Relaxed structures from a DFT study of C2H5 adsorbed on Ir(111) precovered with 1.9 (MeCp) per nm²

They can include metastable forms and reference structures, such as a clean host or a free molecule. Learned potentials proposed many of the starting structures, and made any amorphous part.

A slab (C20H26Ir150), relaxed in rev-vdW-DF2 with the first 100 atoms held:
196
Lattice="13.643 0 0 -6.8215 11.8152 0 0 0 27.5" pbc="T T F"
Ir 1.364 0.788 6
Ir 4.093 0.788 6
Ir 6.821 0.788 6
Ir 9.55 0.788 6
Ir 12.279 0.788 6
Ir 0 3.151 6
Ir 2.729 3.151 6
Ir 5.457 3.151 6
Ir 8.186 3.151 6
Ir 10.914 3.151 6
Ir -1.364 5.514 6
Ir 1.364 5.514 6
Ir 4.093 5.514 6
Ir 6.822 5.514 6
Ir 9.55 5.514 6
Ir -2.729 7.877 6
Ir 0 7.877 6
Ir 2.729 7.877 6
Ir 5.457 7.877 6
Ir 8.186 7.877 6
Ir -4.093 10.24 6
Ir -1.364 10.24 6
Ir 1.364 10.24 6
Ir 4.093 10.24 6
Ir 6.822 10.24 6
Ir 0 0 8.228
Ir 2.729 0 8.228
Ir 5.457 0 8.228
Ir 8.186 0 8.228
Ir 10.914 0 8.228
Ir -1.364 2.363 8.228
Ir 1.364 2.363 8.228
Ir 4.093 2.363 8.228
Ir 6.822 2.363 8.228
Ir 9.55 2.363 8.228
Ir -2.729 4.726 8.228
Ir 0 4.726 8.228
Ir 2.729 4.726 8.228
Ir 5.457 4.726 8.228
Ir 8.186 4.726 8.228
Ir -4.093 7.089 8.228
Ir -1.364 7.089 8.228
Ir 1.364 7.089 8.228
Ir 4.093 7.089 8.228
Ir 6.821 7.089 8.228
Ir -5.457 9.452 8.228
Ir -2.729 9.452 8.228
Ir 0 9.452 8.228
Ir 2.729 9.452 8.228
Ir 5.457 9.452 8.228
Ir 0 1.575 10.456
Ir 2.729 1.575 10.456
Ir 5.457 1.575 10.456
Ir 8.186 1.575 10.456
Ir 10.914 1.575 10.456
Ir -1.364 3.938 10.456
Ir 1.364 3.938 10.456
Ir 4.093 3.938 10.456
Ir 6.822 3.938 10.456
Ir 9.55 3.938 10.456
Ir -2.729 6.301 10.456
Ir 0 6.301 10.456
Ir 2.729 6.301 10.456
Ir 5.457 6.301 10.456
Ir 8.186 6.301 10.456
Ir -4.093 8.665 10.456
Ir -1.364 8.665 10.456
Ir 1.364 8.665 10.456
Ir 4.093 8.665 10.456
Ir 6.821 8.665 10.456
Ir -5.457 11.027 10.456
Ir -2.729 11.027 10.456
Ir 0 11.027 10.456
Ir 2.729 11.027 10.456
Ir 5.457 11.027 10.456
Ir 1.364 0.788 12.684
Ir 4.093 0.788 12.684
Ir 6.821 0.788 12.684
Ir 9.55 0.788 12.684
Ir 12.279 0.788 12.684
Ir 0 3.151 12.684
Ir 2.729 3.151 12.684
Ir 5.457 3.151 12.684
Ir 8.186 3.151 12.684
Ir 10.914 3.151 12.684
Ir -1.364 5.514 12.684
Ir 1.364 5.514 12.684
Ir 4.093 5.514 12.684
Ir 6.822 5.514 12.684
Ir 9.55 5.514 12.684
Ir -2.729 7.877 12.684
Ir 0 7.877 12.684
Ir 2.729 7.877 12.684
Ir 5.457 7.877 12.684
Ir 8.186 7.877 12.684
Ir -4.093 10.24 12.684
Ir -1.364 10.24 12.684
Ir 1.364 10.24 12.684
Ir 4.093 10.24 12.684
Ir 6.822 10.24 12.684
Ir -0.001 0.008 14.904
Ir 5.439 0.011 14.933
Ir 8.182 0 14.891
Ir 10.912 0.013 14.906
Ir 1.357 2.361 14.905
Ir 4.099 2.357 14.904
Ir 6.806 2.358 14.906
Ir 9.563 2.357 14.904
Ir 12.275 2.367 14.91
Ir -2.715 4.722 14.908
Ir -0.013 4.723 14.91
Ir 2.719 4.739 14.911
Ir 5.45 4.734 14.892
Ir 8.187 4.725 14.89
Ir -4.096 7.108 14.909
Ir -1.365 7.097 14.902
Ir 1.378 7.083 14.91
Ir 4.087 7.093 14.912
Ir 6.812 7.093 14.894
Ir -5.448 9.446 14.907
Ir 2.742 9.444 14.907
Ir -2.733 9.456 14.913
Ir -0.013 9.453 14.906
Ir 5.441 9.453 14.912
Ir -4.078 11.809 14.902
Ir 4.084 3.92 17.042
Ir 9.511 3.954 17.041
Ir -2.732 6.286 17.05
Ir 1.336 8.688 17.049
Ir 6.825 8.674 17.047
Ir -5.478 11.044 17.043
Ir 2.728 1.584 17.061
Ir 8.176 1.568 17.061
Ir 1.378 3.94 17.058
Ir 6.832 3.953 17.059
Ir -0.012 6.307 17.066
Ir 5.483 6.288 17.147
Ir 8.173 6.285 17.066
Ir 0.031 11.05 17.057
Ir 2.705 11.04 17.069
Ir 5.459 11.017 17.056
Ir 0.025 1.562 17.166
Ir -1.343 8.644 17.15
Ir 5.466 1.617 17.252
Ir 10.889 1.559 17.271
Ir -1.363 3.967 17.273
Ir 2.712 6.284 17.274
Ir -4.125 8.636 17.266
Ir 4.095 8.691 17.276
Ir -2.727 11.042 17.265
C -0.485 1.858 19.217
C 5.01 6.573 19.21
C -3.26 8.335 19.249
C -1.861 8.886 19.205
C -2.058 10.373 19.25
C 11.764 1.295 19.263
C 10.796 2.358 19.308
C -0.698 3.347 19.262
C -2.104 3.649 19.308
C 3.621 6 19.259
C 2.645 7.055 19.313
C 4.786 8.06 19.258
C 3.378 8.353 19.312
C -4.216 9.41 19.304
C -3.459 10.693 19.305
C 5.39 1.853 19.372
H 4.978 2.859 19.559
H 11.584 0.3 19.677
H 4.636 1.143 19.743
H 0.074 4.001 19.677
H 3.449 5 19.665
H -3.452 7.34 19.657
H 5.554 8.719 19.671
H -5.209 9.331 19.749
H -1.274 11.011 19.661
H 9.803 2.268 19.751
H 7.43 2.461 19.825
H -2.529 4.551 19.751
H 1.659 6.955 19.767
H 2.951 9.252 19.76
H -3.869 11.595 19.758
H 7.172 0.711 19.955
H 0.59 0.2 20.097
H 1.499 1.734 20.078
C 6.701 1.692 20.131
H 6.14 4.925 20.06
H 7.005 6.474 20.051
H -0.761 7.226 20.056
H 0.109 8.783 20.093
C 0.501 1.29 20.219
C 6.016 6.01 20.195
C -0.879 8.311 20.206
H 6.534 1.799 21.221
H 5.686 6.2 21.235
H -1.233 8.486 21.241
H 0.168 1.5 21.253

A slab (C20H26Ir150), relaxed in rev-vdW-DF2 with the first 100 atoms held:
196
Lattice="13.643 0 0 -6.8215 11.8152 0 0 0 27.5" pbc="T T F"
Ir 1.364 0.788 6
Ir 4.093 0.788 6
Ir 6.821 0.788 6
Ir 9.55 0.788 6
Ir 12.279 0.788 6
Ir 0 3.151 6
Ir 2.729 3.151 6
Ir 5.457 3.151 6
Ir 8.186 3.151 6
Ir 10.914 3.151 6
Ir -1.364 5.514 6
Ir 1.364 5.514 6
Ir 4.093 5.514 6
Ir 6.822 5.514 6
Ir 9.55 5.514 6
Ir -2.729 7.877 6
Ir 0 7.877 6
Ir 2.729 7.877 6
Ir 5.457 7.877 6
Ir 8.186 7.877 6
Ir -4.093 10.24 6
Ir -1.364 10.24 6
Ir 1.364 10.24 6
Ir 4.093 10.24 6
Ir 6.822 10.24 6
Ir 0 0 8.228
Ir 2.729 0 8.228
Ir 5.457 0 8.228
Ir 8.186 0 8.228
Ir 10.914 0 8.228
Ir -1.364 2.363 8.228
Ir 1.364 2.363 8.228
Ir 4.093 2.363 8.228
Ir 6.822 2.363 8.228
Ir 9.55 2.363 8.228
Ir -2.729 4.726 8.228
Ir 0 4.726 8.228
Ir 2.729 4.726 8.228
Ir 5.457 4.726 8.228
Ir 8.186 4.726 8.228
Ir -4.093 7.089 8.228
Ir -1.364 7.089 8.228
Ir 1.364 7.089 8.228
Ir 4.093 7.089 8.228
Ir 6.821 7.089 8.228
Ir -5.457 9.452 8.228
Ir -2.729 9.452 8.228
Ir 0 9.452 8.228
Ir 2.729 9.452 8.228
Ir 5.457 9.452 8.228
Ir 0 1.575 10.456
Ir 2.729 1.575 10.456
Ir 5.457 1.575 10.456
Ir 8.186 1.575 10.456
Ir 10.914 1.575 10.456
Ir -1.364 3.938 10.456
Ir 1.364 3.938 10.456
Ir 4.093 3.938 10.456
Ir 6.822 3.938 10.456
Ir 9.55 3.938 10.456
Ir -2.729 6.301 10.456
Ir 0 6.301 10.456
Ir 2.729 6.301 10.456
Ir 5.457 6.301 10.456
Ir 8.186 6.301 10.456
Ir -4.093 8.665 10.456
Ir -1.364 8.665 10.456
Ir 1.364 8.665 10.456
Ir 4.093 8.665 10.456
Ir 6.821 8.665 10.456
Ir -5.457 11.027 10.456
Ir -2.729 11.027 10.456
Ir 0 11.027 10.456
Ir 2.729 11.027 10.456
Ir 5.457 11.027 10.456
Ir 1.364 0.788 12.684
Ir 4.093 0.788 12.684
Ir 6.821 0.788 12.684
Ir 9.55 0.788 12.684
Ir 12.279 0.788 12.684
Ir 0 3.151 12.684
Ir 2.729 3.151 12.684
Ir 5.457 3.151 12.684
Ir 8.186 3.151 12.684
Ir 10.914 3.151 12.684
Ir -1.364 5.514 12.684
Ir 1.364 5.514 12.684
Ir 4.093 5.514 12.684
Ir 6.822 5.514 12.684
Ir 9.55 5.514 12.684
Ir -2.729 7.877 12.684
Ir 0 7.877 12.684
Ir 2.729 7.877 12.684
Ir 5.457 7.877 12.684
Ir 8.186 7.877 12.684
Ir -4.093 10.24 12.684
Ir -1.364 10.24 12.684
Ir 1.364 10.24 12.684
Ir 4.093 10.24 12.684
Ir 6.822 10.24 12.684
Ir 8.194 0 14.905
Ir -1.36 2.369 14.901
Ir 1.374 2.37 14.935
Ir 4.087 2.357 14.899
Ir 6.817 2.377 14.918
Ir 9.551 2.371 14.894
Ir 0.001 4.725 14.914
Ir 2.71 4.713 14.905
Ir 5.472 4.713 14.911
Ir 8.183 4.728 14.908
Ir 10.915 4.722 14.915
Ir -1.351 7.08 14.915
Ir 1.345 7.074 14.904
Ir 4.089 7.085 14.898
Ir 6.844 7.077 14.905
Ir 9.539 7.088 14.918
Ir -5.451 9.466 14.902
Ir -2.731 9.465 14.901
Ir 0 9.451 14.879
Ir 2.728 9.463 14.896
Ir 5.462 9.455 14.879
Ir -6.812 11.81 14.915
Ir -4.094 11.812 14.917
Ir -1.38 11.804 14.919
Ir 4.079 11.814 14.904
Ir -0.038 1.554 17.039
Ir -2.725 6.345 17.038
Ir 2.759 6.321 17.042
Ir 5.423 6.328 17.046
Ir -4.088 8.656 17.048
Ir 8.189 1.547 17.051
Ir 5.47 1.584 17.055
Ir 10.907 1.567 17.065
Ir -1.379 3.921 17.135
Ir 4.087 3.932 17.06
Ir 9.55 3.918 17.133
Ir -1.339 8.683 17.066
Ir 1.365 8.686 17.06
Ir 4.097 8.664 17.062
Ir 6.788 8.673 17.058
Ir 0.018 11.011 17.066
Ir 5.438 11.008 17.068
Ir 2.753 1.581 17.156
Ir 1.378 3.942 17.28
Ir 6.789 3.928 17.302
Ir -0.006 6.349 17.301
Ir 8.188 6.33 17.27
Ir -5.496 11.017 17.267
Ir -2.688 11.024 17.312
Ir 2.723 11.03 17.26
C 2.733 0.961 19.205
C -0.899 4.217 19.183
C 9.07 4.213 19.183
C 3.911 0.03 19.335
C 1.526 0.074 19.264
C 0.486 3.659 19.266
C 7.681 3.667 19.285
C 1.438 4.734 19.322
C -0.714 5.697 19.277
C 8.896 5.698 19.26
C 7.494 6.018 19.312
C -4.881 10.511 19.3
C -3.395 10.488 19.321
C 6.72 4.737 19.363
C 0.687 6.03 19.366
C 2.733 10.921 19.388
H 3.489 10.162 19.647
H 0.571 0.414 19.669
H 5.535 1.41 19.706
H 0.668 2.668 19.679
H 7.495 2.679 19.713
H -1.491 6.345 19.691
H 9.677 6.349 19.658
H -5.475 9.705 19.733
H 1.748 10.519 19.677
H 10.801 0.844 19.831
H -1.659 3.757 19.828
H 9.832 3.755 19.826
H 2.428 4.652 19.776
H 7.088 6.927 19.761
H -2.842 9.655 19.761
H 9.056 1.16 19.92
H 2.744 1.838 19.869
H 4.755 5.478 19.881
H 2.239 7.466 19.852
H 4.932 3.709 20.02
H -0.888 11.525 20.042
C 9.832 0.406 20.126
C 5.132 0.46 20.099
H 0.579 8.075 20.056
C 5.447 4.67 20.165
C 1.221 7.188 20.165
H 9.855 0.233 21.22
H 4.86 0.618 21.16
H 5.687 4.781 21.239
H 1.253 6.908 21.235

A slab (C20H26Ir150), relaxed in rev-vdW-DF2 with the first 100 atoms held:
196
Lattice="13.643 0 0 -6.8215 11.8152 0 0 0 27.5" pbc="T T F"
Ir 1.364 0.788 6
Ir 4.093 0.788 6
Ir 6.821 0.788 6
Ir 9.55 0.788 6
Ir 12.279 0.788 6
Ir 0 3.151 6
Ir 2.729 3.151 6
Ir 5.457 3.151 6
Ir 8.186 3.151 6
Ir 10.914 3.151 6
Ir -1.364 5.514 6
Ir 1.364 5.514 6
Ir 4.093 5.514 6
Ir 6.822 5.514 6
Ir 9.55 5.514 6
Ir -2.729 7.877 6
Ir 0 7.877 6
Ir 2.729 7.877 6
Ir 5.457 7.877 6
Ir 8.186 7.877 6
Ir -4.093 10.24 6
Ir -1.364 10.24 6
Ir 1.364 10.24 6
Ir 4.093 10.24 6
Ir 6.822 10.24 6
Ir 0 0 8.228
Ir 2.729 0 8.228
Ir 5.457 0 8.228
Ir 8.186 0 8.228
Ir 10.914 0 8.228
Ir -1.364 2.363 8.228
Ir 1.364 2.363 8.228
Ir 4.093 2.363 8.228
Ir 6.822 2.363 8.228
Ir 9.55 2.363 8.228
Ir -2.729 4.726 8.228
Ir 0 4.726 8.228
Ir 2.729 4.726 8.228
Ir 5.457 4.726 8.228
Ir 8.186 4.726 8.228
Ir -4.093 7.089 8.228
Ir -1.364 7.089 8.228
Ir 1.364 7.089 8.228
Ir 4.093 7.089 8.228
Ir 6.821 7.089 8.228
Ir -5.457 9.452 8.228
Ir -2.729 9.452 8.228
Ir 0 9.452 8.228
Ir 2.729 9.452 8.228
Ir 5.457 9.452 8.228
Ir 0 1.575 10.456
Ir 2.729 1.575 10.456
Ir 5.457 1.575 10.456
Ir 8.186 1.575 10.456
Ir 10.914 1.575 10.456
Ir -1.364 3.938 10.456
Ir 1.364 3.938 10.456
Ir 4.093 3.938 10.456
Ir 6.822 3.938 10.456
Ir 9.55 3.938 10.456
Ir -2.729 6.301 10.456
Ir 0 6.301 10.456
Ir 2.729 6.301 10.456
Ir 5.457 6.301 10.456
Ir 8.186 6.301 10.456
Ir -4.093 8.665 10.456
Ir -1.364 8.665 10.456
Ir 1.364 8.665 10.456
Ir 4.093 8.665 10.456
Ir 6.821 8.665 10.456
Ir -5.457 11.027 10.456
Ir -2.729 11.027 10.456
Ir 0 11.027 10.456
Ir 2.729 11.027 10.456
Ir 5.457 11.027 10.456
Ir 1.364 0.788 12.684
Ir 4.093 0.788 12.684
Ir 6.821 0.788 12.684
Ir 9.55 0.788 12.684
Ir 12.279 0.788 12.684
Ir 0 3.151 12.684
Ir 2.729 3.151 12.684
Ir 5.457 3.151 12.684
Ir 8.186 3.151 12.684
Ir 10.914 3.151 12.684
Ir -1.364 5.514 12.684
Ir 1.364 5.514 12.684
Ir 4.093 5.514 12.684
Ir 6.822 5.514 12.684
Ir 9.55 5.514 12.684
Ir -2.729 7.877 12.684
Ir 0 7.877 12.684
Ir 2.729 7.877 12.684
Ir 5.457 7.877 12.684
Ir 8.186 7.877 12.684
Ir -4.093 10.24 12.684
Ir -1.364 10.24 12.684
Ir 1.364 10.24 12.684
Ir 4.093 10.24 12.684
Ir 6.822 10.24 12.684
Ir -0.003 0.004 14.882
Ir 2.73 0.016 14.899
Ir 5.461 -0.001 14.88
Ir 8.189 0.017 14.906
Ir 10.912 0.019 14.904
Ir 1.375 2.363 14.905
Ir 4.083 2.364 14.906
Ir 6.834 2.353 14.918
Ir 9.552 2.361 14.911
Ir 12.266 2.359 14.917
Ir -0.005 4.735 14.9
Ir 2.732 4.732 14.895
Ir 5.464 4.74 14.918
Ir 8.192 4.722 14.897
Ir 10.908 4.733 14.931
Ir -4.073 7.077 14.906
Ir -1.366 7.089 14.911
Ir 1.363 7.084 14.912
Ir 4.095 7.09 14.91
Ir 6.806 7.078 14.911
Ir -5.456 9.45 14.9
Ir -2.708 9.44 14.907
Ir -0.01 9.443 14.911
Ir 2.739 9.449 14.919
Ir 5.436 9.441 14.905
Ir -1.326 3.919 17.041
Ir -4.125 8.683 17.041
Ir 1.361 8.706 17.037
Ir 6.852 8.694 17.048
Ir 2.732 11.016 17.046
Ir 0.011 1.564 17.069
Ir 5.438 1.559 17.069
Ir 1.37 3.931 17.066
Ir 4.09 3.909 17.053
Ir 6.806 3.943 17.055
Ir 9.533 3.947 17.136
Ir 0.014 6.287 17.136
Ir 2.722 6.282 17.127
Ir 8.186 6.294 17.056
Ir -5.458 11.026 17.066
Ir -0.029 11.043 17.066
Ir 5.483 11.038 17.063
Ir -2.73 11.051 17.058
Ir 2.72 1.569 17.263
Ir 8.144 1.561 17.307
Ir 10.938 1.56 17.292
Ir -2.747 6.309 17.279
Ir 5.486 6.281 17.3
Ir -1.366 8.713 17.303
Ir 4.091 8.69 17.276
C 9.554 3.389 19.189
C -0.466 6.586 19.182
C 3.19 6.57 19.18
C 10.27 1.103 19.327
C 8.364 2.491 19.285
C 10.733 2.465 19.275
C -1.848 6.024 19.263
C 4.566 5.996 19.279
C -2.805 7.095 19.32
C -0.655 8.066 19.279
C 3.391 8.052 19.263
C 4.799 8.343 19.317
C 8.773 1.112 19.371
C 2.762 1.612 19.389
C 5.549 7.046 19.363
C -2.058 8.394 19.366
H 3.701 1.115 19.682
H 2.849 2.675 19.669
H 7.414 2.849 19.692
H 11.692 2.782 19.688
H -2.023 5.031 19.676
H 4.733 4.996 19.687
H 0.119 8.714 19.696
H 2.624 8.71 19.674
H 10.837 0.287 19.779
H 0.627 1.47 19.824
H 9.553 4.278 19.834
H 0.295 6.127 19.825
H 2.419 6.122 19.819
H -3.793 7.009 19.778
H 5.222 9.243 19.768
H 1.467 10.872 19.846
H -5.355 11.724 19.844
H 7.541 7.717 19.869
H -3.621 9.812 19.861
H 7.29 5.957 20.034
H 6.944 0.203 20.071
C 1.577 0.977 20.1
H -1.968 10.441 20.055
C 8.032 0.076 20.173
C 6.818 6.942 20.166
C -2.598 9.547 20.169
H 8.3 0.177 21.241
H 1.694 1.055 21.199
H 6.586 7.079 21.239
H -2.621 9.268 21.239

A slab (C20H26Ir150), relaxed in rev-vdW-DF2 with the first 100 atoms held:
196
Lattice="13.643 0 0 -6.8215 11.8152 0 0 0 27.5" pbc="T T F"
Ir 1.364 0.788 6
Ir 4.093 0.788 6
Ir 6.821 0.788 6
Ir 9.55 0.788 6
Ir 12.279 0.788 6
Ir 0 3.151 6
Ir 2.729 3.151 6
Ir 5.457 3.151 6
Ir 8.186 3.151 6
Ir 10.914 3.151 6
Ir -1.364 5.514 6
Ir 1.364 5.514 6
Ir 4.093 5.514 6
Ir 6.822 5.514 6
Ir 9.55 5.514 6
Ir -2.729 7.877 6
Ir 0 7.877 6
Ir 2.729 7.877 6
Ir 5.457 7.877 6
Ir 8.186 7.877 6
Ir -4.093 10.24 6
Ir -1.364 10.24 6
Ir 1.364 10.24 6
Ir 4.093 10.24 6
Ir 6.822 10.24 6
Ir 0 0 8.228
Ir 2.729 0 8.228
Ir 5.457 0 8.228
Ir 8.186 0 8.228
Ir 10.914 0 8.228
Ir -1.364 2.363 8.228
Ir 1.364 2.363 8.228
Ir 4.093 2.363 8.228
Ir 6.822 2.363 8.228
Ir 9.55 2.363 8.228
Ir -2.729 4.726 8.228
Ir 0 4.726 8.228
Ir 2.729 4.726 8.228
Ir 5.457 4.726 8.228
Ir 8.186 4.726 8.228
Ir -4.093 7.089 8.228
Ir -1.364 7.089 8.228
Ir 1.364 7.089 8.228
Ir 4.093 7.089 8.228
Ir 6.821 7.089 8.228
Ir -5.457 9.452 8.228
Ir -2.729 9.452 8.228
Ir 0 9.452 8.228
Ir 2.729 9.452 8.228
Ir 5.457 9.452 8.228
Ir 0 1.575 10.456
Ir 2.729 1.575 10.456
Ir 5.457 1.575 10.456
Ir 8.186 1.575 10.456
Ir 10.914 1.575 10.456
Ir -1.364 3.938 10.456
Ir 1.364 3.938 10.456
Ir 4.093 3.938 10.456
Ir 6.822 3.938 10.456
Ir 9.55 3.938 10.456
Ir -2.729 6.301 10.456
Ir 0 6.301 10.456
Ir 2.729 6.301 10.456
Ir 5.457 6.301 10.456
Ir 8.186 6.301 10.456
Ir -4.093 8.665 10.456
Ir -1.364 8.665 10.456
Ir 1.364 8.665 10.456
Ir 4.093 8.665 10.456
Ir 6.821 8.665 10.456
Ir -5.457 11.027 10.456
Ir -2.729 11.027 10.456
Ir 0 11.027 10.456
Ir 2.729 11.027 10.456
Ir 5.457 11.027 10.456
Ir 1.364 0.788 12.684
Ir 4.093 0.788 12.684
Ir 6.821 0.788 12.684
Ir 9.55 0.788 12.684
Ir 12.279 0.788 12.684
Ir 0 3.151 12.684
Ir 2.729 3.151 12.684
Ir 5.457 3.151 12.684
Ir 8.186 3.151 12.684
Ir 10.914 3.151 12.684
Ir -1.364 5.514 12.684
Ir 1.364 5.514 12.684
Ir 4.093 5.514 12.684
Ir 6.822 5.514 12.684
Ir 9.55 5.514 12.684
Ir -2.729 7.877 12.684
Ir 0 7.877 12.684
Ir 2.729 7.877 12.684
Ir 5.457 7.877 12.684
Ir 8.186 7.877 12.684
Ir -4.093 10.24 12.684
Ir -1.364 10.24 12.684
Ir 1.364 10.24 12.684
Ir 4.093 10.24 12.684
Ir 6.822 10.24 12.684
Ir 0.002 0.018 14.921
Ir 5.454 0.009 14.931
Ir 8.194 0.006 14.923
Ir 10.902 0.004 14.923
Ir 1.347 2.35 14.912
Ir 4.114 2.348 14.908
Ir 6.822 2.359 14.915
Ir 9.549 2.351 14.916
Ir 12.278 2.362 14.915
Ir -2.717 4.722 14.918
Ir -0.021 4.713 14.9
Ir 2.727 4.718 14.892
Ir 5.481 4.708 14.901
Ir 8.177 4.716 14.911
Ir -4.089 7.105 14.905
Ir -1.369 7.108 14.904
Ir 1.359 7.092 14.883
Ir 4.092 7.09 14.885
Ir 6.831 7.086 14.879
Ir -5.441 9.441 14.916
Ir -2.727 9.451 14.91
Ir -0.013 9.451 14.911
Ir 2.726 9.473 14.903
Ir 5.455 9.463 14.891
Ir -4.086 11.811 14.898
Ir 1.396 3.969 17.045
Ir 4.06 3.96 17.037
Ir 9.547 3.98 17.037
Ir -2.728 6.293 17.044
Ir 0.027 11.003 17.039
Ir 2.729 1.568 17.056
Ir 8.197 1.58 17.131
Ir 10.907 1.574 17.13
Ir 0.026 6.308 17.06
Ir 2.734 6.3 17.066
Ir 5.449 6.323 17.056
Ir 8.158 6.32 17.064
Ir 1.367 8.637 17.059
Ir 4.106 8.647 17.065
Ir 6.8 8.649 17.07
Ir -5.475 11.033 17.056
Ir -2.744 11.038 17.137
Ir 5.463 10.984 17.056
Ir 2.73 10.976 17.236
Ir 0.027 1.554 17.3
Ir 5.439 1.584 17.279
Ir -1.36 3.97 17.269
Ir 6.816 3.992 17.295
Ir -1.346 8.648 17.29
Ir -4.133 8.652 17.307
C 7.727 1.911 19.177
C 11.37 1.903 19.18
C -2.72 10.481 19.189
C 6.359 1.315 19.262
C 12.731 1.293 19.279
C 5.377 2.365 19.318
C 7.505 3.385 19.274
C 11.607 3.378 19.261
C -0.622 3.633 19.308
C -2.008 8.194 19.326
C -3.912 9.585 19.285
C -1.543 9.555 19.274
C 0.097 2.319 19.36
C 6.096 3.679 19.361
C -3.506 8.205 19.371
C 2.708 10.783 19.361
H 1.808 8.802 19.642
H 6.204 0.319 19.674
H 12.874 0.29 19.688
H 8.264 4.047 19.697
H 10.858 4.053 19.679
H -0.174 4.527 19.746
H 3.58 8.802 19.699
H -4.862 9.943 19.691
H -0.584 9.87 19.692
H 1.821 11.339 19.701
H 3.6 11.317 19.719
H 8.5 1.484 19.827
H 10.588 1.489 19.826
H 4.394 2.258 19.78
H 9.649 6.151 19.849
H -1.442 7.376 19.778
H -2.719 11.37 19.835
H 2.105 2.94 19.868
H 4.496 5.059 19.86
H 1.806 1.189 20.044
H 6.131 5.734 20.034
C 2.686 9.391 19.973
H 8.308 7.3 20.073
C 1.36 2.187 20.168
C 5.529 4.823 20.159
C 9.395 7.171 20.174
H 2.65 9.455 21.078
H 1.128 2.337 21.239
H 5.526 4.548 21.23
H -3.978 7.273 21.242
